Calculated properties

trigonal TaReS2Se2 (P3m1) by PBE+D3(BJ) -> cell volume per atom 18.9 Å³/atom
trigonal Mg4GeSiO8 (P3m1), uniaxial strain ∥ [0001]: +1.6% by DFT (PBEsol) -> cell volume per atom 10.8 Å³/atom